{"formula": "FeCo(110)/orthorhombic BaTiO3(010)", "xc": "r2SCAN+rVV10 with HSE06 band edges", "remark": "this method failed a lab check: a barrier's change between two metals on one substrate", "Ec − EF at the interface [eV]": 0.13, "EF − Ev at the interface [eV]": 3.39}